Within TASK, defect complex of an oxygen vacancy and an added nitrogen atom near the a-Al2O3/a-In3GaZn2O8 heterointerface (depth in a-Al2O3 = 0.4 Å, relative to interface 2) (remark: one site in one model; includes a wider rearrangement of the stack; the same calculation in HSE06 missed its lab check) is found to have a (+4/+2) charge transition level above the VBM of amorphous In3GaZn2O8 of 0.60 eV and a (+2/-1) charge transition level above the VBM of amorphous In3GaZn2O8 of 0.83 eV.

Within DFT (r2SCAN), an O vacancy with added N near the interface of amorphous HfO2 on amorphous In3GaZn2O8 (0.1 Å into the amorphous HfO2 from interface 1) (remark: one site in one model; a metastable level in HSE06; includes a wider rearrangement of the stack; the same calculation in HSE06 missed its lab check) is found to have a (+4/+3) charge transition level above the VBM of amorphous In3GaZn2O8 of 0.80 eV and a (+3/+2) charge transition level above the VBM of amorphous In3GaZn2O8 of 0.86 eV.